Relaxed structures from a DFT study of AlCl3 adsorbed on Al/Ni-terminated NiAl(110) precovered with 2.4 dmap per nm²

They can include metastable forms and reference structures, such as a clean host or a free molecule. Learned potentials proposed many of the starting structures, and made any amorphous part.

A slab (Al57C20Cl3H48N4Ni56O4), relaxed in rev-vdW-DF2 with the first 56 atoms held:
192
Lattice="14.112 0 0 -4.704 11.6418 0 0 0 27.5" pbc="T T F"
Ni 0 0 6
Ni 7.056 0 6
Al 4.704 0.832 6
Al 11.76 0.832 6
Ni 2.352 1.663 6
Ni 9.408 1.663 6
Al 0 2.495 6
Al 7.056 2.495 6
Ni 4.704 3.326 6
Ni 11.76 3.326 6
Al 2.352 4.158 6
Al 9.408 4.158 6
Ni 0 4.989 6
Ni 7.056 4.989 6
Al -2.352 5.821 6
Al 4.704 5.821 6
Ni 2.352 6.652 6
Ni 9.408 6.652 6
Al 0 7.484 6
Al 7.056 7.484 6
Ni -2.352 8.316 6
Ni 4.704 8.316 6
Al 2.352 9.147 6
Al 9.408 9.147 6
Ni 0 9.979 6
Ni 7.056 9.979 6
Al -2.352 10.81 6
Al 4.704 10.81 6
Ni 3.528 0 8.037
Ni 10.584 0 8.037
Al 1.176 0.832 8.037
Al 8.232 0.832 8.037
Ni 5.88 1.663 8.037
Ni 12.936 1.663 8.037
Al 3.528 2.495 8.037
Al 10.584 2.495 8.037
Ni 1.176 3.326 8.037
Ni 8.232 3.326 8.037
Al -1.176 4.158 8.037
Al 5.88 4.158 8.037
Ni 3.528 4.989 8.037
Ni 10.584 4.989 8.037
Al 1.176 5.821 8.037
Al 8.232 5.821 8.037
Ni -1.176 6.652 8.037
Ni 5.88 6.652 8.037
Al 3.528 7.484 8.037
Al 10.584 7.484 8.037
Ni 1.176 8.316 8.037
Ni 8.232 8.316 8.037
Al -1.176 9.147 8.037
Al 5.88 9.147 8.037
Ni -3.528 9.979 8.037
Ni 3.528 9.979 8.037
Al 1.176 10.81 8.037
Al 8.232 10.81 8.037
Al 4.704 0.823 10.035
Al 11.766 0.844 10.039
Ni 2.357 1.67 9.998
Ni 9.406 1.665 10.029
Al -0.006 2.492 10.044
Ni 4.686 3.342 10.014
Al 2.343 4.166 10.049
Al 9.395 4.157 10.036
Ni 7.035 4.992 10.048
Al 0.016 7.493 10.041
Al 2.335 9.156 10.032
Ni 0.012 9.983 10.022
Al 4.712 10.81 10.041
Al 7.046 2.488 10.069
Ni 11.769 3.349 10.086
Ni -0.024 4.985 10.083
Al 4.697 5.814 10.127
Al 11.763 5.808 10.066
Ni 2.377 6.658 10.073
Ni 9.399 6.671 10.08
Al 7.026 7.475 10.087
Ni -2.368 8.322 10.073
Ni 4.68 8.277 10.102
Al 9.422 9.148 10.079
Ni 7.103 9.992 10.061
Al -2.332 10.83 10.054
Ni 2.341 11.636 10.147
Ni 9.403 11.619 10.077
Ni 10.608 0.03 11.948
Ni 5.782 1.644 11.943
Ni 1.141 3.334 11.944
Ni 3.501 9.947 11.897
Ni 12.929 1.687 11.953
Ni 8.246 3.319 11.971
Ni 3.445 4.911 12.024
Ni 10.548 4.948 11.966
Ni -1.136 6.674 11.954
Ni 8.141 8.346 11.975
Ni 1.203 8.387 11.99
Ni -3.45 10.098 11.976
Ni -1.077 11.635 11.998
Al 1.207 0.879 12.119
Al 3.497 2.459 12.128
Al 5.881 4.093 12.149
Al 1.158 5.853 12.126
Ni 5.917 6.595 12.093
Al -1.122 9.163 12.103
Al 5.871 9.209 12.099
Al 8.269 0.855 12.219
Al 10.579 2.481 12.178
Al 8.216 5.776 12.164
Al 10.671 7.362 12.157
Al 3.457 7.528 12.288
Al 8.234 10.891 12.39
Al -1.191 4.173 12.569
Al 1.21 10.803 12.795
O 9.835 8.495 13.335
O 7.295 0.274 13.718
O 4.558 7.285 13.711
O -1.066 4.253 14.336
H 7.535 8.834 14.644
N 8.399 10.709 14.644
C 9.602 8.4 14.741
H -1.303 11.068 14.743
H -3.652 11.194 14.683
H 11.776 0.7 14.849
H 2.347 2.933 14.809
H 6.286 10.748 14.763
N 3.135 4.879 14.903
H 10.574 5.014 14.94
H 1.757 6.484 14.923
H 9.23 7.371 14.946
H -0.376 8.771 14.883
H -0.057 0.917 14.971
H 4.125 3.029 14.992
H 1.029 4.872 14.955
C 7.147 0.679 15.084
H 6.414 1.511 15.118
H 11.73 2.814 15.055
H 5.207 5.075 15.083
C 4.382 7.056 15.105
C 8.42 9.295 15.106
N 0.718 10.573 15.068
H 4.423 0.798 15.185
H 8.818 2.063 15.172
H -2.518 7.773 15.246
H 1.359 8.573 15.172
C 7.145 11.297 15.175
C -4.582 11.495 15.181
C 3.168 3.479 15.302
C 1.872 5.471 15.33
H -2.731 9.534 15.311
C 12.262 3.737 15.387
H 3.444 7.559 15.411
C 0.479 9.17 15.445
C -0.473 11.38 15.394
C 4.292 5.574 15.453
C -3.216 8.576 15.524
H 9.233 0.375 15.6
H 6.479 7.22 15.584
C 8.46 1.154 15.681
H 5.575 8.762 15.679
C 11.226 4.783 15.798
H 2.683 10.31 15.753
C 1.901 11.088 15.788
C 5.527 7.684 15.883
H 0.079 3.117 16.069
H 11.75 5.704 16.097
H 8.286 9.275 16.207
H 7.146 11.257 16.28
H -4.501 11.353 16.274
H 3.066 3.368 16.406
H 1.801 5.523 16.443
C -0.893 3.343 16.534
H 0.282 9.083 16.531
H -0.748 11.254 16.46
H 10.598 4.454 16.639
H 4.291 5.489 16.567
H -3.411 8.506 16.606
H 8.325 1.375 16.758
H 1.655 11.295 16.848
H 5.393 7.537 16.966
H 10.753 2.39 17.247
H -0.734 4.23 17.198
N 12.843 2.165 17.316
Cl 7.756 5.078 17.583
H 0.738 1.713 17.739
C 11.56 2.282 17.985
Cl 5.435 2.386 18.181
C -0.219 1.847 18.268
H 11.367 1.367 18.567
Al 7.258 3.32 18.576
H 11.512 3.149 18.685
H 13.651 0.912 18.797
H -0.074 2.647 19.031
Cl 8.515 2.516 20.026
